orthorhombic MgPtSi (Pnma, no. 62) / DFT (r2SCAN) / states at the Fermi level per eV per atom of its element (Pt 5d) 0.22 / states at the Fermi level per eV per atom of its element (Si 3p) 0.39
tetragonal Y2Ni4Ga3Ge (P-4m2, no. 115) / DFT (r2SCAN) / states at the Fermi level per eV per atom of its element (Y 4d) 0.64 / states at the Fermi level per eV per atom of its element (Ni 3d) 0.47 / states at the Fermi level per eV per atom of its element (Ga 4s) 0.047 / states at the Fermi level per eV per atom of its element (Ga 4p) 0.40 / states at the Fermi level per eV per atom of its element (Ge 4s) 0.017 / states at the Fermi level per eV per atom of its element (Ge 4p) 0.27
tetragonal Ba3YIn4 (P4/mmm, no. 123) / DFT (r2SCAN) / states at the Fermi level per eV per atom of its element (Ba 5d) 0.47 / states at the Fermi level per eV per atom of its element (Y 4d) 0.90 / states at the Fermi level per eV per atom of its element (In 5s) 0.043 / states at the Fermi level per eV per atom of its element (In 5p) 0.54
orthorhombic TaCo2B3 (Pnma, no. 62) / DFT (r2SCAN) / states at the Fermi level per eV per atom of its element (Ta 5d) 0.40 / states at the Fermi level per eV per atom of its element (Co 3d) 0.68 / states at the Fermi level per eV per atom of its element (B 2p) 0.085
monoclinic Mg5InAl (C2/c, no. 15) / DFT (r2SCAN) / states at the Fermi level per eV per atom of its element (In 5s) 0.082 / states at the Fermi level per eV per atom of its element (In 5p) 0.37 / states at the Fermi level per eV per atom of its element (Al 3p) 0.40
tetragonal Ti4Ir5Al (P4/mmm, no. 123) / DFT (r2SCAN) / states at the Fermi level per eV per atom of its element (Ti 3d) 1.34 / states at the Fermi level per eV per atom of its element (Ir 5d) 0.78 / states at the Fermi level per eV per atom of its element (Al 3p) 0.18
tetragonal Rh2CoSn (I4/mmm, no. 139) / DFT (r2SCAN) / states at the Fermi level per eV per atom of its element (Rh 4d) 0.42 / states at the Fermi level per eV per atom of its element (Co 3d) 0.23 / states at the Fermi level per eV per atom of its element (Sn 5s) 0.016 / states at the Fermi level per eV per atom of its element (Sn 5p) 0.19
Ti8ZnBi2 (C2/m) / DFT (r2SCAN) / states at the Fermi level per eV per atom of its element (Ti 3d) 0.63 / states at the Fermi level per eV per atom of its element (Zn 3d) 0.016 / states at the Fermi level per eV per atom of its element (Bi 6s) 0.013 / states at the Fermi level per eV per atom of its element (Bi 6p) 0.12
La2RuRhB2N2 (P-4m2) / DFT (r2SCAN) / states at the Fermi level per eV per atom of its element (La 5d) 0.24 / states at the Fermi level per eV per atom of its element (La 4f) 0.031 / states at the Fermi level per eV per atom of its element (Ru 4d) 0.67 / states at the Fermi level per eV per atom of its element (Rh 4d) 0.50 / states at the Fermi level per eV per atom of its element (B 2p) 0.17 / states at the Fermi level per eV per atom of its element (N 2p) 0.050
orthorhombic Ag3Cl3F (Cmcm, no. 63) / r2SCAN+rVV10 / states at the Fermi level per eV per atom of its element (Ag 4d) 0.41 / states at the Fermi level per eV per atom of its element (Cl 3p) 0.36 / states at the Fermi level per eV per atom of its element (F 2p) 0.16
orthorhombic NbVAu (Fmm2, no. 42) / DFT (r2SCAN) / states at the Fermi level per eV per atom of its element (Nb 4d) 0.63 / states at the Fermi level per eV per atom of its element (V 3d) 0.79 / states at the Fermi level per eV per atom of its element (Au 5d) 0.12
monoclinic Ca8GaSn2 (C2/m, no. 12) / DFT (r2SCAN) / states at the Fermi level per eV per atom of its element (Ca 3d) 0.39 / states at the Fermi level per eV per atom of its element (Ga 4s) 0.026 / states at the Fermi level per eV per atom of its element (Ga 4p) 0.24 / states at the Fermi level per eV per atom of its element (Sn 5s) 0.014 / states at the Fermi level per eV per atom of its element (Sn 5p) 0.13
tetragonal Sc12AgAl3 (P4/mmm, no. 123) / DFT (r2SCAN) / states at the Fermi level per eV per atom of its element (Sc 3d) 0.98 / states at the Fermi level per eV per atom of its element (Ag 4d) 0.079 / states at the Fermi level per eV per atom of its element (Al 3p) 0.19
CuAu8Sn2 (Immm) / DFT (r2SCAN) / states at the Fermi level per eV per atom of its element (Cu 3d) 0.10 / states at the Fermi level per eV per atom of its element (Au 5d) 0.088 / states at the Fermi level per eV per atom of its element (Sn 5s) 0.12 / states at the Fermi level per eV per atom of its element (Sn 5p) 0.46
Sc3AgAu2 (P4/mmm) / DFT (r2SCAN) / states at the Fermi level per eV per atom of its element (Sc 3d) 0.80 / states at the Fermi level per eV per atom of its element (Ag 4d) 0.060 / states at the Fermi level per eV per atom of its element (Au 5d) 0.091
orthorhombic Ba2AgZn2 (Amm2, no. 38) / DFT (r2SCAN) / states at the Fermi level per eV per atom of its element (Ba 5d) 0.88 / states at the Fermi level per eV per atom of its element (Ag 4d) 0.027 / states at the Fermi level per eV per atom of its element (Zn 3d) 0.004
monoclinic ordered K1.5Na0.5USe3 (C2/m, no. 12) / r2SCAN+rVV10 / states at the Fermi level per eV per atom of its element (U 6d) 0.052 / states at the Fermi level per eV per atom of its element (U 5f) 0.85 / states at the Fermi level per eV per atom of its element (Se 4p) 0.041
trigonal V2CTe2 (P-3m1, no. 164) / r2SCAN+rVV10 / states at the Fermi level per eV per atom of its element (V 3d) 0.76 / states at the Fermi level per eV per atom of its element (C 2p) 0.037 / states at the Fermi level per eV per atom of its element (Te 5s) 0.007 / states at the Fermi level per eV per atom of its element (Te 5p) 0.20
YHfPd2 (P4/mmm) / DFT (r2SCAN) / states at the Fermi level per eV per atom of its element (Y 4d) 1.17 / states at the Fermi level per eV per atom of its element (Hf 5d) 0.96 / states at the Fermi level per eV per atom of its element (Pd 4d) 0.22
FeRuRh2 (I4/mmm) / DFT (r2SCAN) / states at the Fermi level per eV per atom of its element (Fe 3d) 0.66 / states at the Fermi level per eV per atom of its element (Ru 4d) 1.23 / states at the Fermi level per eV per atom of its element (Rh 4d) 0.75
orthorhombic NiCu6Au5 (Cmmm, no. 65) / DFT (r2SCAN) / states at the Fermi level per eV per atom of its element (Ni 3d) 0.60 / states at the Fermi level per eV per atom of its element (Cu 3d) 0.097 / states at the Fermi level per eV per atom of its element (Au 5d) 0.063
Hf2TaN4 (Fd-3m) / DFT (r2SCAN) / states at the Fermi level per eV per atom of its element (Hf 5d) 0.78 / states at the Fermi level per eV per atom of its element (Ta 5d) 0.68 / states at the Fermi level per eV per atom of its element (N 2p) 0.087
rhombohedral CaPd2Pt (R-3m, no. 166) / DFT (r2SCAN) / states at the Fermi level per eV per atom of its element (Ca 3d) 0.13 / states at the Fermi level per eV per atom of its element (Pd 4d) 0.74 / states at the Fermi level per eV per atom of its element (Pt 5d) 0.83
Ag3RuBr7 (Cm) / r2SCAN+rVV10 / states at the Fermi level per eV per atom of its element (Ag 4d) 0.067 / states at the Fermi level per eV per atom of its element (Ru 4d) 0.43 / states at the Fermi level per eV per atom of its element (Br 4p) 0.078
Ba3CuAu2 (Pnma) / DFT (r2SCAN) / states at the Fermi level per eV per atom of its element (Ba 5d) 0.86 / states at the Fermi level per eV per atom of its element (Cu 3d) 0.077 / states at the Fermi level per eV per atom of its element (Au 5d) 0.045
FePd9Sn2 (P4/mmm) / DFT (r2SCAN) / states at the Fermi level per eV per atom of its element (Fe 3d) 0.33 / states at the Fermi level per eV per atom of its element (Pd 4d) 0.41 / states at the Fermi level per eV per atom of its element (Sn 5s) 0.087 / states at the Fermi level per eV per atom of its element (Sn 5p) 0.23
tetragonal CaAgZnGa2 (I-4m2, no. 119) / DFT (r2SCAN) / states at the Fermi level per eV per atom of its element (Ca 3d) 0.41 / states at the Fermi level per eV per atom of its element (Ag 4d) 0.083 / states at the Fermi level per eV per atom of its element (Zn 3d) 0.015 / states at the Fermi level per eV per atom of its element (Ga 4s) 0.049 / states at the Fermi level per eV per atom of its element (Ga 4p) 0.57
cubic ScHfRuRh (F-43m, no. 216) / DFT (r2SCAN) / states at the Fermi level per eV per atom of its element (Sc 3d) 0.17 / states at the Fermi level per eV per atom of its element (Hf 5d) 0.25 / states at the Fermi level per eV per atom of its element (Ru 4d) 0.21 / states at the Fermi level per eV per atom of its element (Rh 4d) 0.25
monoclinic Rb3Ce2MgSe6 (C2/m, no. 12) / r2SCAN+rVV10 / states at the Fermi level per eV per atom of its element (Ce 5d) 0.004 / states at the Fermi level per eV per atom of its element (Ce 4f) 5.41 / states at the Fermi level per eV per atom of its element (Se 4p) 0.003
tetragonal TaCo2Rh (P4/mmm, no. 123) / DFT (r2SCAN) / states at the Fermi level per eV per atom of its element (Ta 5d) 0.17 / states at the Fermi level per eV per atom of its element (Co 3d) 1.01 / states at the Fermi level per eV per atom of its element (Rh 4d) 0.28
monoclinic Mg3Cu4Al7 (C2/m, no. 12) / DFT (r2SCAN) / states at the Fermi level per eV per atom of its element (Cu 3d) 0.065 / states at the Fermi level per eV per atom of its element (Al 3p) 0.30
CaFe6Ge6 (Immm) / DFT (r2SCAN) / states at the Fermi level per eV per atom of its element (Ca 3d) 0.15 / states at the Fermi level per eV per atom of its element (Fe 3d) 0.34 / states at the Fermi level per eV per atom of its element (Ge 4s) 0.018 / states at the Fermi level per eV per atom of its element (Ge 4p) 0.097